Relaxed structures from a DFT study of these cases:
- HfCl4 adsorbed on a full inhibitor layer of butanethiol (bound by BuSH → C4H9S* + H*; 3.6 per nm²) on bare CoSi2(111), ending in a Si-Co-Si trilayer
- the reaction HfCl4 → HfCl3* + Cl* at a full inhibitor layer of butanethiol (bound by BuSH → C4H9S* + H*; 3.6 per nm²) on bare CoSi2(111), ending in a Si-Co-Si trilayer
- the reaction [C4H9S]* + HfCl4 → Cl* + [C4H9S]HfCl3 at a full inhibitor layer of butanethiol (bound by BuSH → C4H9S* + H*; 3.6 per nm²) on bare CoSi2(111), ending in a Si-Co-Si trilayer
- HfCl4 adsorbed on a full inhibitor layer of butanethiol (bound by BuSH → C4H9S* + H*; 3.6 per nm²), less one molecule per cell, on bare CoSi2(111), ending in a Si-Co-Si trilayer
- the reaction HfCl4 → HfCl3* + Cl* at a full inhibitor layer of butanethiol (bound by BuSH → C4H9S* + H*; 3.6 per nm²), less one molecule per cell, on bare CoSi2(111), ending in a Si-Co-Si trilayer
- the reaction [C4H9S]* + HfCl4 → Cl* + [C4H9S]HfCl3 at a full inhibitor layer of butanethiol (bound by BuSH → C4H9S* + H*; 3.6 per nm²), less one molecule per cell, on bare CoSi2(111), ending in a Si-Co-Si trilayer

They can include metastable forms and reference structures, such as a clean host or a free molecule. Learned potentials proposed many of the starting structures, and made any amorphous part.

A slab (C16Co27H40S4Si54), relaxed in r2SCAN+rVV10 with the first 27 atoms held:
141
Lattice="11.2586 0 0 -5.6293 9.7502 0 0 0 27.5" pbc="T T F"
Si 0 0 6
Si 3.753 0 6
Si 7.506 0 6
Si -1.876 3.25 6
Si 1.876 3.25 6
Si 5.629 3.25 6
Si -3.753 6.5 6
Si 0 6.5 6
Si 3.753 6.5 6
Co 0 2.167 6.766
Co 3.753 2.167 6.766
Co 7.506 2.167 6.766
Co -1.876 5.417 6.766
Co 1.876 5.417 6.766
Co 5.629 5.417 6.766
Co -3.753 8.667 6.766
Co 0 8.667 6.766
Co 3.753 8.667 6.766
Si 1.876 1.083 7.532
Si 5.629 1.083 7.532
Si 9.382 1.083 7.532
Si 0 4.333 7.532
Si 3.753 4.333 7.532
Si 7.506 4.333 7.532
Si -1.876 7.583 7.532
Si 1.876 7.583 7.532
Si 5.629 7.583 7.532
Si -0.021 2.159 9.019
Si 3.767 2.174 9.033
Si 7.514 2.195 9.022
Si -1.872 5.406 9.026
Si 1.889 5.428 9.033
Si 5.627 5.419 9.032
Si -3.77 8.649 9.04
Si 0.014 8.658 9.042
Si 3.763 8.666 9.028
Co 1.867 1.077 9.822
Co 0.007 4.324 9.818
Co 5.664 1.091 9.854
Co 9.358 1.08 9.856
Co 3.755 4.333 9.864
Co 7.512 4.36 9.879
Co -1.892 7.56 9.853
Co 1.903 7.592 9.874
Co 5.627 7.573 9.891
Si -1.871 9.747 10.496
Si 11.249 0.001 10.614
Si 1.876 3.24 10.604
Si -1.873 3.253 10.614
Si 5.642 3.259 10.633
Si 0.005 6.495 10.589
Si -3.759 6.518 10.694
Si 3.76 6.492 10.673
Si 1.884 9.738 10.676
Si 1.861 1.046 12.077
Si 5.697 1.096 12.113
Si 9.34 1.117 12.101
Si 0.031 4.319 12.051
Si 3.729 4.315 12.119
Si 7.562 4.381 12.145
Si -1.904 7.568 12.142
Si 1.907 7.602 12.148
Si 5.643 7.623 12.171
Co 3.805 0.033 12.748
Co 0.021 6.48 12.883
Co 11.216 0.041 12.955
Co 1.872 3.211 12.998
Co -1.842 3.272 12.978
Co 5.658 3.264 13.013
Co 3.763 6.439 13.074
Co -3.784 6.559 13.136
Co 1.886 9.733 13.115
Si 3.759 2.139 13.435
Si 5.644 5.388 13.439
Si -0.052 8.619 13.446
Si -0.008 2.171 13.48
Si 7.531 2.234 13.544
Si 1.831 5.38 13.457
Si 3.77 8.665 13.542
Si -1.787 5.415 13.576
Si -3.707 8.816 13.658
H -0.111 0.729 14.388
H 1.253 2.837 14.414
H 4.983 2.927 14.397
H -1.248 2.96 14.408
S -2.97 6.2 15.25
S 4.025 7.264 15.224
S 7.655 0.869 15.265
H 5.241 0.896 15.453
H 7.58 3.899 15.516
H 1.637 7.251 15.587
S -3.188 9.493 15.67
H 2.752 4.892 15.927
C 6.056 1.025 16.167
C 7.591 4.773 16.167
C 2.502 7.014 16.213
H 6.555 5.041 16.403
H 0.356 5.275 16.391
H 5.775 9.465 16.407
H 6.029 2.051 16.548
H 6.555 7.899 16.648
C 2.452 5.581 16.729
C -4.567 8.979 16.753
H 1.379 3.036 16.905
H 0.358 8.751 16.888
H 2.559 7.738 17.029
H -1.823 4.281 17.145
C 1.069 5.159 17.218
C 5.943 0.017 17.296
C 8.404 4.52 17.426
H 3.193 5.452 17.526
H 4.934 0.122 17.715
C 1.078 3.715 17.708
H 7.999 3.621 17.909
H -2.415 6.561 17.947
H 7.985 0.124 17.975
H 0.728 5.831 18.015
H 0.095 3.397 18.063
C -4.276 9.338 18.2
H 1.569 0.659 18.282
C 6.978 0.197 18.4
C -2.864 5.68 18.416
H 1.786 3.586 18.532
H -3.374 8.81 18.532
H 7.355 5.95 18.642
H 6.894 1.216 18.798
H 4.929 9.546 18.802
H 5.562 7.92 18.973
C 5.814 8.978 19.113
H 1.308 7.917 19.161
H -1.077 5.112 19.501
C 1.188 8.939 19.528
C -2.124 5.349 19.704
H 0.194 9.01 19.977
H -2.568 4.483 20.202
H 1.925 9.098 20.318
H -2.144 6.185 20.405
C -5.144 9.248 20.581
H 0.722 0.551 20.744
H -4.285 8.661 20.915
H 5.268 8.991 21.22

A slab (C12ClCo27H31S3Si54), relaxed in r2SCAN+rVV10 with the first 27 atoms held:
128
Lattice="11.2586 0 0 -5.6293 9.7502 0 0 0 30" pbc="T T F"
Si 0 0 6
Si 3.753 0 6
Si 7.506 0 6
Si -1.876 3.25 6
Si 1.876 3.25 6
Si 5.629 3.25 6
Si -3.753 6.5 6
Si 0 6.5 6
Si 3.753 6.5 6
Co 0 2.167 6.766
Co 3.753 2.167 6.766
Co 7.506 2.167 6.766
Co -1.876 5.417 6.766
Co 1.876 5.417 6.766
Co 5.629 5.417 6.766
Co -3.753 8.667 6.766
Co 0 8.667 6.766
Co 3.753 8.667 6.766
Si 1.876 1.083 7.532
Si 5.629 1.083 7.532
Si 9.382 1.083 7.532
Si 0 4.333 7.532
Si 3.753 4.333 7.532
Si 7.506 4.333 7.532
Si -1.876 7.583 7.532
Si 1.876 7.583 7.532
Si 5.629 7.583 7.532
Si 7.492 2.145 9.025
Si 0.004 2.153 9.026
Si 3.76 2.166 9.033
Si -1.861 5.42 9.042
Si 1.887 5.431 9.029
Si 5.607 5.416 9.034
Si -3.772 8.68 9.038
Si 0.02 8.675 9.037
Si 3.738 8.688 9.012
Co 9.364 1.078 9.85
Co 0.016 4.329 9.819
Co 7.504 4.317 9.817
Co 1.891 1.076 9.869
Co 5.631 1.072 9.894
Co 3.748 4.336 9.868
Co -1.88 7.602 9.859
Co 1.907 7.6 9.871
Co 5.595 7.598 9.857
Si 7.496 6.491 10.474
Si 11.248 0.015 10.627
Si 1.874 3.246 10.627
Si 5.631 3.25 10.626
Si -1.87 3.257 10.586
Si 0.01 6.505 10.575
Si 3.761 0.01 10.68
Si 7.506 0 10.682
Si 3.744 6.491 10.668
Si 1.876 1.05 12.118
Si 9.346 1.116 12.09
Si 3.727 4.343 12.128
Si -0.002 4.357 12.066
Si 7.551 4.361 12.085
Si 1.921 7.606 12.145
Si 5.553 7.613 12.117
Si 5.64 1.084 12.164
Si -1.873 7.618 12.155
Co -3.778 6.542 12.729
Co -1.856 3.281 12.916
Co 0.008 6.506 12.861
Co 11.226 0.04 12.988
Co 1.865 3.226 13.022
Co 5.651 3.275 12.989
Co 3.782 0.044 13.131
Co 7.526 0.003 13.119
Co 3.751 6.446 13.107
Si 5.719 5.432 13.412
Si -0.035 2.191 13.458
Si 3.774 2.23 13.489
Si 7.528 2.278 13.532
Si 1.809 5.402 13.488
Si -3.831 8.616 13.518
Si 0.028 8.6 13.486
Si -1.906 5.475 13.604
Si 3.776 8.674 13.572
H -0.089 0.75 14.407
H -1.266 2.951 14.354
H 1.169 2.956 14.411
H 4.996 3.012 14.412
S 7.751 0.919 15.23
S -2.552 9.109 15.222
S 3.986 7.267 15.256
H 1.753 1.349 15.554
H 5.394 1.26 15.627
Cl -2 5.51 15.733
H 1.63 7.64 15.662
C 2.201 0.619 16.223
C 2.444 7.2 16.243
C 6.231 0.954 16.257
H 7.136 3.561 16.316
H 2.216 6.138 16.37
H -5.229 9.247 16.507
H 0.431 9.668 16.557
H 10.25 1.669 16.746
H 5.426 3.616 16.686
H 2.983 1.126 16.8
H 0.398 2.729 16.84
C 6.405 3.358 17.105
C -4.455 9.71 17.13
C -0.25 2.071 17.424
H 2.799 8.954 17.437
C 6.424 1.874 17.455
C 2.627 7.882 17.588
H -3.977 8.9 17.69
H 7.368 1.625 17.955
H 6.687 5.301 18.016
H 0.504 7.975 17.96
C 0.529 0.95 18.103
H 3.524 7.492 18.083
H 5.628 1.654 18.178
H -0.762 2.698 18.157
C 6.71 4.248 18.301
C 1.412 7.662 18.486
H 7.705 4.036 18.699
H 1.292 6.588 18.667
H -0.144 0.387 18.758
H 1.303 1.375 18.753
H 5.987 4.096 19.107
H 1.618 9.48 19.65
C 1.53 8.403 19.811
H 2.415 8.079 20.363
H 0.658 8.229 20.444

A slab (C12Cl4Co27H30HfS3Si54), relaxed in r2SCAN+rVV10 with the first 27 atoms held:
131
Lattice="11.2586 0 0 -5.6293 9.7502 0 0 0 27.5" pbc="T T F"
Si 0 0 6
Si 3.753 0 6
Si 7.506 0 6
Si -1.876 3.25 6
Si 1.876 3.25 6
Si 5.629 3.25 6
Si -3.753 6.5 6
Si 0 6.5 6
Si 3.753 6.5 6
Co 0 2.167 6.766
Co 3.753 2.167 6.766
Co 7.506 2.167 6.766
Co -1.876 5.417 6.766
Co 1.876 5.417 6.766
Co 5.629 5.417 6.766
Co -3.753 8.667 6.766
Co 0 8.667 6.766
Co 3.753 8.667 6.766
Si 1.876 1.083 7.532
Si 5.629 1.083 7.532
Si 9.382 1.083 7.532
Si 0 4.333 7.532
Si 3.753 4.333 7.532
Si 7.506 4.333 7.532
Si -1.876 7.583 7.532
Si 1.876 7.583 7.532
Si 5.629 7.583 7.532
Si 7.489 2.15 9.027
Si 0.003 2.159 9.031
Si 3.757 2.167 9.035
Si -1.861 5.43 9.03
Si 1.874 5.432 9.028
Si 5.616 5.415 9.037
Si -3.762 8.675 9.039
Si 0.016 8.668 9.025
Si 3.736 8.684 9.025
Co 0.01 4.331 9.835
Co 7.515 4.32 9.809
Co -1.87 7.609 9.847
Co 1.892 1.079 9.876
Co 5.629 1.064 9.883
Co 9.364 1.084 9.865
Co 3.74 4.338 9.858
Co 1.892 7.595 9.88
Co 5.603 7.593 9.857
Si -3.751 6.498 10.544
Si -0.006 0.009 10.633
Si 1.876 3.249 10.641
Si -1.872 3.256 10.609
Si 5.63 3.25 10.606
Si 0.002 6.506 10.619
Si 3.761 0.003 10.685
Si 3.744 6.488 10.667
Si 1.872 9.748 10.687
Si 1.905 1.061 12.136
Si 9.329 1.13 12.112
Si 3.744 4.339 12.132
Si -0.008 4.351 12.077
Si 7.534 4.353 12.062
Si -1.894 7.605 12.117
Si 5.568 7.591 12.121
Si 5.63 1.076 12.161
Si 1.908 7.599 12.153
Co 7.474 6.515 12.819
Co 5.642 3.251 12.905
Co -0.001 6.493 12.944
Co -0.022 0.045 12.979
Co 1.862 3.232 13.033
Co -1.868 3.288 12.987
Co 3.771 0.014 13.141
Co 3.752 6.452 13.088
Co 1.876 9.747 13.119
Si -0.029 2.188 13.473
Si 3.805 2.232 13.529
Si 1.83 5.398 13.491
Si 5.71 5.364 13.498
Si -1.919 5.481 13.502
Si -3.842 8.599 13.536
Si 0.012 8.596 13.499
Si 3.773 8.68 13.542
Si 7.491 2.289 13.586
H -0.069 0.744 14.407
H -1.25 2.943 14.406
H 1.176 2.934 14.428
S 7.715 0.869 15.248
S 4.044 7.301 15.227
S -2.553 9.083 15.236
H 5.351 1.217 15.521
H 1.809 1.355 15.6
H 1.664 7.368 15.648
C 6.173 1.054 16.222
H 0.029 4.922 16.234
H 2.547 5.052 16.212
C 2.191 0.573 16.253
C 2.543 7.199 16.275
H -5.316 9.289 16.406
H 6.579 3.116 16.603
H 6.006 0.102 16.736
H -0.29 6.592 16.669
H 10.248 1.747 16.824
Cl 7.592 5.839 16.833
H 2.956 1.009 16.9
H 0.473 2.695 16.938
C 2.518 5.847 16.971
H 2.629 8.018 16.996
C -0.019 5.617 17.077
C -4.536 9.669 17.073
C 6.317 2.223 17.181
H 4.238 2.743 17.242
C -0.216 2.064 17.505
H 3.429 5.738 17.568
H -4.12 8.792 17.582
H -0.835 5.266 17.718
H 7.145 2.041 17.876
C 1.289 5.643 17.857
C 5.031 2.493 17.957
C 0.495 0.862 18.114
H -0.669 2.69 18.277
H 5.444 4.559 18.438
H 1.411 4.694 18.388
H 4.713 1.581 18.477
H 1.252 6.423 18.627
H 11.049 0.292 18.728
H 1.288 1.199 18.792
Hf -3.073 6.527 18.94
C 5.186 3.632 18.955
Cl -1.541 8.269 18.963
H 4.264 3.81 19.512
H 5.978 3.418 19.678
Cl 6.277 7.24 20.02
Cl -2.261 4.741 20.161

A slab (C12Cl4Co27H30HfS3Si54), relaxed in r2SCAN+rVV10 with the first 27 atoms held:
131
Lattice="11.2586 0 0 -5.6293 9.7502 0 0 0 27.5" pbc="T T F"
Si 0 0 6
Si 3.753 0 6
Si 7.506 0 6
Si -1.876 3.25 6
Si 1.876 3.25 6
Si 5.629 3.25 6
Si -3.753 6.5 6
Si 0 6.5 6
Si 3.753 6.5 6
Co 0 2.167 6.766
Co 3.753 2.167 6.766
Co 7.506 2.167 6.766
Co -1.876 5.417 6.766
Co 1.876 5.417 6.766
Co 5.629 5.417 6.766
Co -3.753 8.667 6.766
Co 0 8.667 6.766
Co 3.753 8.667 6.766
Si 1.876 1.083 7.532
Si 5.629 1.083 7.532
Si 9.382 1.083 7.532
Si 0 4.333 7.532
Si 3.753 4.333 7.532
Si 7.506 4.333 7.532
Si -1.876 7.583 7.532
Si 1.876 7.583 7.532
Si 5.629 7.583 7.532
Si 0.003 2.158 9.031
Si 3.757 2.166 9.035
Si 7.489 2.151 9.027
Si -1.863 5.431 9.029
Si 1.875 5.432 9.028
Si 5.618 5.417 9.035
Si -3.762 8.673 9.038
Si 0.015 8.667 9.026
Si 3.738 8.684 9.024
Co 0.009 4.332 9.833
Co 7.514 4.321 9.809
Co -1.871 7.61 9.848
Co 1.892 1.077 9.876
Co 5.629 1.063 9.884
Co 9.363 1.083 9.865
Co 3.741 4.339 9.855
Co 1.894 7.595 9.881
Co 5.603 7.593 9.856
Si 11.253 0.008 10.634
Si 1.876 3.248 10.637
Si -1.873 3.257 10.607
Si 5.63 3.25 10.606
Si -3.752 6.5 10.554
Si 0.002 6.508 10.617
Si 3.761 0.002 10.688
Si 3.746 6.488 10.667
Si 1.871 9.748 10.688
Si 1.905 1.057 12.137
Si 9.329 1.129 12.113
Si 3.747 4.339 12.128
Si -0.01 4.352 12.074
Si 7.535 4.355 12.062
Si -1.894 7.605 12.119
Si 5.572 7.589 12.12
Si 5.631 1.075 12.162
Si 1.909 7.599 12.154
Co 7.477 6.514 12.831
Co 5.643 3.251 12.904
Co 0.002 6.491 12.942
Co -0.022 0.042 12.981
Co 1.862 3.232 13.023
Co -1.868 3.289 12.985
Co 3.772 0.013 13.146
Co 3.757 6.451 13.087
Co 1.877 9.748 13.122
Si -0.03 2.188 13.465
Si 3.807 2.234 13.526
Si 1.833 5.397 13.483
Si 5.713 5.363 13.504
Si -1.916 5.482 13.508
Si -3.84 8.597 13.55
Si 0.013 8.594 13.503
Si 3.771 8.678 13.544
Si 7.492 2.29 13.588
H -0.077 0.744 14.406
H -1.25 2.946 14.403
H 1.169 2.952 14.416
S 4.041 7.297 15.228
S 7.728 0.87 15.25
S -2.564 9.109 15.255
H 5.366 1.233 15.527
H 1.82 1.401 15.494
H 1.656 7.254 15.652
C 2.173 0.651 16.198
C 6.185 1.047 16.225
H 0.277 4.485 16.245
H 2.718 4.994 16.233
C 2.544 7.136 16.278
H -5.234 9.203 16.39
H -0.234 6.147 16.493
H 6.007 0.085 16.718
H 6.623 3.093 16.655
H 2.928 1.118 16.834
H -0.205 1.84 16.773
Cl 7.569 5.833 16.806
C 1.023 0.094 17.017
C 0.107 5.248 17.011
C 2.6 5.786 16.984
H 2.586 7.961 16.995
C 6.339 2.193 17.21
H 4.271 2.753 17.264
C 0.173 1.223 17.598
H -0.708 4.879 17.641
H 3.498 5.758 17.608
H 9.611 0.077 17.801
C 1.366 5.486 17.836
H -4.223 9.217 17.83
H 7.156 1.98 17.909
C 5.051 2.469 17.98
H 0.801 1.881 18.21
C 10.26 0.704 18.419
H 1.579 4.593 18.433
H 4.71 1.551 18.475
H 5.501 4.514 18.514
H 1.202 6.3 18.551
H 9.656 1.525 18.81
Cl -1.404 8.093 18.83
Hf -2.998 6.415 18.91
C 5.219 3.58 19.007
H 10.604 0.104 19.264
H 4.294 3.766 19.557
H 5.997 3.333 19.734
Cl -2.197 4.573 20.053
Cl 6.436 7.201 20.079

A slab (C12Co27H30S3Si54), relaxed in r2SCAN+rVV10 with the first 27 atoms held:
126
Lattice="11.2586 0 0 -5.6293 9.7502 0 0 0 27.5" pbc="T T F"
Si 0 0 6
Si 3.753 0 6
Si 7.506 0 6
Si -1.876 3.25 6
Si 1.876 3.25 6
Si 5.629 3.25 6
Si -3.753 6.5 6
Si 0 6.5 6
Si 3.753 6.5 6
Co 0 2.167 6.766
Co 3.753 2.167 6.766
Co 7.506 2.167 6.766
Co -1.876 5.417 6.766
Co 1.876 5.417 6.766
Co 5.629 5.417 6.766
Co -3.753 8.667 6.766
Co 0 8.667 6.766
Co 3.753 8.667 6.766
Si 1.876 1.083 7.532
Si 5.629 1.083 7.532
Si 9.382 1.083 7.532
Si 0 4.333 7.532
Si 3.753 4.333 7.532
Si 7.506 4.333 7.532
Si -1.876 7.583 7.532
Si 1.876 7.583 7.532
Si 5.629 7.583 7.532
Si 0.005 2.159 9.03
Si 3.757 2.166 9.034
Si 7.488 2.153 9.028
Si -1.863 5.433 9.03
Si 1.874 5.434 9.026
Si 5.616 5.417 9.035
Si -3.763 8.671 9.038
Si 0.012 8.665 9.026
Si 3.738 8.681 9.024
Co 0.012 4.334 9.833
Co 7.513 4.324 9.809
Co 1.893 1.077 9.876
Co 5.627 1.063 9.884
Co 9.365 1.083 9.858
Co 3.739 4.339 9.855
Co -1.873 7.61 9.855
Co 1.891 7.593 9.88
Co 5.603 7.59 9.856
Si 11.254 0.005 10.629
Si 1.876 3.248 10.641
Si -1.873 3.259 10.601
Si 5.629 3.252 10.604
Si -3.753 6.5 10.567
Si 0 6.509 10.623
Si 3.76 0.002 10.691
Si 3.744 6.488 10.67
Si 1.872 9.746 10.683
Si 1.905 1.057 12.137
Si 9.333 1.128 12.101
Si 3.744 4.337 12.13
Si -0.005 4.356 12.076
Si 7.535 4.361 12.061
Si -1.898 7.607 12.129
Si 5.575 7.582 12.121
Si 5.63 1.075 12.163
Si 1.905 7.595 12.155
Co 5.642 3.252 12.898
Co -0.003 6.494 12.95
Co 7.477 6.514 12.852
Co -0.021 0.038 12.974
Co 1.862 3.23 13.033
Co -1.864 3.291 12.968
Co 3.749 6.445 13.088
Co 1.884 9.744 13.109
Co 3.769 0.026 13.159
Si -0.033 2.185 13.459
Si 3.807 2.24 13.535
Si 1.823 5.395 13.504
Si 5.713 5.361 13.517
Si -1.916 5.48 13.524
Si 0.012 8.601 13.504
Si 3.782 8.67 13.537
Si 7.495 2.292 13.562
Si -3.837 8.597 13.562
H -0.115 0.733 14.396
H -1.25 2.95 14.39
H 1.17 2.919 14.418
S 7.804 0.882 15.207
S 4.019 7.275 15.226
S -2.572 9.15 15.271
H 1.528 1.242 15.552
H 5.464 1.224 15.622
H 1.691 7.734 15.657
C 2.077 0.609 16.243
C 2.487 7.265 16.238
C 6.321 1.05 16.273
H 2.22 6.215 16.38
H 3.567 2.107 16.582
H 6.674 3.119 16.685
H 6.187 0.087 16.775
H 1.759 3.916 16.8
H -4.273 9.749 16.796
H 0.402 2.801 16.907
C 2.939 1.435 17.179
C 6.533 2.193 17.254
H 3.1 8.97 17.393
C 1.193 3.281 17.488
H 8.61 1.787 17.642
C 2.724 7.957 17.57
H 3.614 0.778 17.737
H 5.608 2.322 17.829
H 4.632 7.061 17.997
H 1.75 8.067 18.064
C 7.699 1.987 18.216
C 2.107 2.263 18.161
H 0.711 3.926 18.225
H 8.162 4.076 18.525
C 3.672 7.211 18.5
H 3.267 6.211 18.697
H 7.514 1.092 18.821
H 1.513 1.589 18.789
H 2.795 2.783 18.835
C 7.931 3.189 19.118
H 4.325 8.94 19.632
H 7.048 3.413 19.72
H 8.766 3.019 19.801
C 3.885 7.956 19.811
H 2.937 8.108 20.333
H 4.55 7.41 20.482

A slab (C12Cl4Co27H30HfS3Si54), relaxed in r2SCAN+rVV10 with the first 27 atoms held:
131
Lattice="11.2586 0 0 -5.6293 9.7502 0 0 0 27.5" pbc="T T F"
Si 0 0 6
Si 3.753 0 6
Si 7.506 0 6
Si -1.876 3.25 6
Si 1.876 3.25 6
Si 5.629 3.25 6
Si -3.753 6.5 6
Si 0 6.5 6
Si 3.753 6.5 6
Co 0 2.167 6.766
Co 3.753 2.167 6.766
Co 7.506 2.167 6.766
Co -1.876 5.417 6.766
Co 1.876 5.417 6.766
Co 5.629 5.417 6.766
Co -3.753 8.667 6.766
Co 0 8.667 6.766
Co 3.753 8.667 6.766
Si 1.876 1.083 7.532
Si 5.629 1.083 7.532
Si 9.382 1.083 7.532
Si 0 4.333 7.532
Si 3.753 4.333 7.532
Si 7.506 4.333 7.532
Si -1.876 7.583 7.532
Si 1.876 7.583 7.532
Si 5.629 7.583 7.532
Si 0.008 2.159 9.028
Si 3.739 2.158 9.03
Si 7.505 2.152 9.033
Si -1.865 5.436 9.033
Si 1.867 5.444 9.018
Si 5.616 5.443 9.033
Si -0.002 8.643 9.03
Si -3.755 8.666 9.026
Si 3.756 8.66 9.026
Co 9.374 1.07 9.836
Co 0.017 4.34 9.82
Co 3.728 4.352 9.844
Co 1.893 1.073 9.871
Co 5.622 1.054 9.882
Co 7.501 4.346 9.857
Co -1.89 7.594 9.886
Co 1.888 7.588 9.87
Co 5.632 7.584 9.872
Si 5.608 3.26 10.436
Si 1.877 3.248 10.626
Si -1.864 3.251 10.566
Si 0.002 6.508 10.624
Si 5.629 9.748 10.619
Si -3.76 6.511 10.674
Si 3.759 6.503 10.659
Si -1.88 9.739 10.682
Si 1.882 9.737 10.653
Si 5.63 1.012 12.15
Si 1.896 1.062 12.119
Si 9.356 1.104 12.066
Si 0.028 4.347 12.053
Si 3.765 4.368 12.124
Si 7.547 4.405 12.142
Si 1.914 7.59 12.139
Si 5.621 7.575 12.135
Si -1.912 7.589 12.161
Co 5.668 3.209 12.668
Co -1.831 3.265 12.88
Co -0.002 0.037 12.963
Co 1.886 3.249 13.02
Co 0.008 6.488 12.955
Co 3.787 6.462 13.043
Co 7.491 6.498 13.126
Co 1.879 9.73 13.066
Co 3.76 0.013 13.167
Si -0.019 2.187 13.443
Si 3.811 2.23 13.397
Si 7.516 2.257 13.438
Si -1.851 5.409 13.508
Si 1.858 5.414 13.488
Si 0.027 8.595 13.502
Si 3.771 8.693 13.504
Si -3.852 8.622 13.61
Si 5.657 5.278 13.661
H -1.265 2.954 14.33
H -0.125 0.737 14.379
H 1.151 2.957 14.395
S 7.786 0.934 15.149
S 4.068 7.345 15.156
S -2.573 9.349 15.294
H 1.48 1.367 15.477
H 5.473 1.315 15.641
Cl 5.328 4.478 15.65
Hf -2.825 6.654 15.884
H 1.867 7.844 16.047
C 2.03 0.805 16.226
C 6.298 0.904 16.225
H 2.275 6.13 16.183
C 2.659 7.144 16.316
H 0.458 9.599 16.421
H 3.71 2.113 16.538
Cl 8.624 4.415 16.58
H 1.797 3.559 16.651
H 1.33 0.192 16.794
Cl -0.792 7.172 16.99
C 2.847 1.741 17.097
H 6.641 2.742 17.281
Cl 6.803 7.361 17.41
C 6.534 1.681 17.511
C 2.014 2.95 17.537
H 0.018 2.078 17.576
H 8.642 1.317 17.745
C 3.204 7.342 17.721
H 3.616 8.353 17.817
H 4.044 6.656 17.868
H 3.231 1.197 17.966
H 5.621 1.58 18.11
C 0.71 2.599 18.243
H 2.638 3.57 18.188
C 7.726 1.212 18.336
H 7.618 0.145 18.559
H 0.2 3.5 18.588
H 1.738 6.095 18.681
H 1.323 7.789 18.68
C 2.161 7.098 18.805
H 0.888 1.955 19.11
H 7.996 3.067 19.416
C 7.867 2.004 19.629
H 8.729 1.67 20.208
C 2.757 7.25 20.198
H 6.979 1.893 20.256
H 3.154 8.258 20.344
H 3.58 6.548 20.351
H 2.01 7.069 20.972

A slab (C12Cl4Co27H30HfS3Si54), relaxed in r2SCAN+rVV10 with the first 27 atoms held:
131
Lattice="11.2586 0 0 -5.6293 9.7502 0 0 0 27.5" pbc="T T F"
Si 0 0 6
Si 3.753 0 6
Si 7.506 0 6
Si -1.876 3.25 6
Si 1.876 3.25 6
Si 5.629 3.25 6
Si -3.753 6.5 6
Si 0 6.5 6
Si 3.753 6.5 6
Co 0 2.167 6.766
Co 3.753 2.167 6.766
Co 7.506 2.167 6.766
Co -1.876 5.417 6.766
Co 1.876 5.417 6.766
Co 5.629 5.417 6.766
Co -3.753 8.667 6.766
Co 0 8.667 6.766
Co 3.753 8.667 6.766
Si 1.876 1.083 7.532
Si 5.629 1.083 7.532
Si 9.382 1.083 7.532
Si 0 4.333 7.532
Si 3.753 4.333 7.532
Si 7.506 4.333 7.532
Si -1.876 7.583 7.532
Si 1.876 7.583 7.532
Si 5.629 7.583 7.532
Si 0.006 2.161 9.027
Si 3.738 2.159 9.029
Si 7.507 2.152 9.031
Si -1.864 5.434 9.031
Si 1.866 5.443 9.017
Si 5.616 5.442 9.034
Si 0.001 8.64 9.028
Si -3.757 8.665 9.028
Si 3.755 8.661 9.026
Co 9.374 1.071 9.837
Co 0.016 4.341 9.825
Co 3.727 4.355 9.847
Co 1.89 1.075 9.866
Co 5.623 1.054 9.871
Co 7.503 4.342 9.853
Co -1.886 7.591 9.878
Co 1.89 7.585 9.876
Co 5.628 7.582 9.876
Si 5.608 3.257 10.43
Si 1.876 3.248 10.628
Si -1.863 3.251 10.573
Si 0.003 6.507 10.632
Si 5.628 9.748 10.619
Si -3.758 6.509 10.665
Si 3.759 6.502 10.669
Si -1.88 9.74 10.671
Si 1.883 9.738 10.651
Si 5.633 1.019 12.136
Si 1.892 1.065 12.112
Si 9.358 1.105 12.07
Si 0.027 4.348 12.061
Si 3.762 4.37 12.127
Si 7.555 4.404 12.137
Si -1.905 7.585 12.147
Si 1.915 7.589 12.145
Si 5.613 7.573 12.142
Co 5.669 3.216 12.657
Co -1.827 3.264 12.892
Co -0.002 0.037 12.963
Co 1.884 3.244 13.027
Co 0.01 6.488 12.975
Co 3.764 0.018 13.128
Co 3.78 6.458 13.071
Co 7.499 6.502 13.087
Co 1.877 9.734 13.06
Si 3.816 2.232 13.382
Si 7.516 2.26 13.432
Si -0.015 2.183 13.459
Si -1.857 5.413 13.521
Si 1.859 5.403 13.497
Si 0.022 8.603 13.484
Si 3.775 8.696 13.511
Si 5.672 5.289 13.641
Si -3.841 8.621 13.574
H -1.265 2.951 14.341
H -0.098 0.734 14.385
H 1.155 2.96 14.408
S 7.725 0.943 15.152
S 3.988 7.376 15.197
S -2.565 9.333 15.256
H 1.59 7.383 15.537
H 5.436 1.51 15.626
Cl 5.506 4.489 15.634
H 1.891 1.614 15.672
Hf -2.725 6.684 15.915
C 1.967 0.686 16.237
C 6.202 0.971 16.186
C 2.452 7.3 16.2
H 0.998 0.189 16.258
H 0.259 9.68 16.303
H 2.615 5.157 16.36
Cl -2.445 4.463 16.648
H 2.486 8.181 16.847
C 2.438 6.018 17.019
Cl -0.814 7.354 17.163
Cl 6.815 7.353 17.343
H 6.884 2.632 17.369
H 1.43 5.896 17.426
C 6.499 1.621 17.527
C 2.507 0.94 17.629
H 3.456 1.479 17.556
H 4.456 6.209 17.731
H -0.367 0.833 17.809
H 8.408 0.694 17.885
H 1.307 2.71 17.915
H 5.542 1.734 18.051
C 3.463 6.023 18.146
H -2.922 9.742 18.137
H 3.719 3.881 18.267
C 7.454 0.826 18.408
C 1.504 1.768 18.44
H 1.413 9.573 18.572
C 0.189 1.051 18.724
H 3.244 6.861 18.819
C 3.482 4.72 18.928
H 0.362 0.103 19.239
H -0.456 1.667 19.352
H 1.98 2.043 19.385
H 2.511 4.519 19.386
H 8.126 2.509 19.591
C 7.701 1.515 19.743
H 4.232 4.742 19.72
H 6.768 1.634 20.299
H 8.391 0.944 20.366
